First-principles data

When Ga-doped wurtzite AlN with Ga on 66.7% of cation sites (unstressed, one Ga32Al16N48 SQS, uniform polarity inversion across the flat-layer hexagonal state) is calculated with HSE06 on r2SCAN+rVV10 geometries (remark: not checked against measurements), the polarization switching barrier is 433.7 meV per formula unit.
We ran transition-state theory on r2SCAN+rVV10 on the reaction [CH3O]* + Ru(tmm)(CO)3 → [CH3O]Ru(tmm)(CO)2* + CO (Ru(tmm)(CO)3 = tricarbonyl(trimethylenemethane)ruthenium) at a full inhibitor layer of trimethoxy(propyl)silane (bound by Si(nPr)(OMe)3 → SiC5H13O2* + CH3O*; 1.7 per nm²), less one molecule per cell, on clean (100) surface of TiN (1.78 nm² surface unit cell, gas-phase pressure of 10 Pa) (remark: not checked against measurements; with estimated vibrations) and found that its E_a,des of the gaseous product at 250 °C (Arrhenius) is 0.40 eV, its log10 of the attempt frequency for desorption of the volatile product in s⁻¹ at 250 °C is 15.8 and its log10 k in s⁻¹ for the product desorption step at 250 °C is 11.9.
When the etch step (*Si)GeH3 + HCl(g) → *SiH + GeH3Cl(g) (HCl breaking the last Ge-Si back bond) on Si(111) with one H bonded to every outermost Si atom (1.15 nm² surface cell) is calculated with rev-vdW-DF2//r2SCAN+rVV10 (remark: not checked against measurements), the adsorption energy E_ads prior to reaction, with negative values for exothermic adsorption is -0.14 eV, the E_rxn, isolated reactants to isolated products is -0.17 eV, the ΔE_rxn (separated reactants → adsorbed products, before desorption) is -0.32 eV and the product desorption energy is 0.16 eV.
We ran scalar-relativistic MP2 on a neutral Si atom interacting with a neutral P atom in vacuum (lowest-energy state found, separate α and β spatial orbitals) (remark: unlike r2SCAN's) and found that its net unpaired electron count at an internuclear distance of 0.3 Å is 3.
When a Cl atom (bonded to Si; one of 3 alike) of gaseous trichlorosilane (SiHCl3) (gas phase, single molecule) is calculated with r2SCAN+rVV10, the Cl–Si bond length is 2.03 angstrom.
We ran HISS on a Hg dopant on a Hf site (Hg_Hf) in monoclinic HfO2 (total spin moment of 1 μB in the -3 charge state and 0 μB in the -4 charge state, with a metastable structure in the -4 charge state) (remark: one charge is never the lowest (negative U)) and found that its mass-weighted structural difference ΔQ = (Σ m_i ΔR_i²)^½ between charge states -3 and -4 is 15.64 amu^½ Å and its maximum atomic displacement between charge states -3 and -4 is 1.12 angstrom.
We ran PBEsol on HSE06 geometries on a W dopant on a Ti site (W_Ti) in rutile TiO2 (charge +1, spin 1/2, about D2h symmetry, nucleus: Ti with 6 O at 1.94 to 2.00 Å, 3.6 Å from the atom with the most spin, mean of 4 alike) (remark: hardly checked against measurements for such a metal) and found that its isotropic HFCC of titanium-47 is -3.33 MHz and its titanium-47 axial hyperfine parameter b, defined by A∥ = a + 2b is -0.54 MHz.
When H interstitial in amorphous In-Ga-Zn-O (In:Ga:Zn = 2:1:3) (mean of the values at the individual sites) is calculated with HSE06 (relaxed in HSE06) (remark: a learned potential made the glass; not checked against measurements), the lowest barrier for a single proton hop to another O in the +1 charge state is 0.56 eV.